First-principles data

zinc-blende aluminium arsenide (F-43m), silver interstitial
functional: DFT-r2SCAN
d_min(Ag–Al), q = +1: 2.58 angstrom
d_min(Ag–Al), q = 0: 2.55 angstrom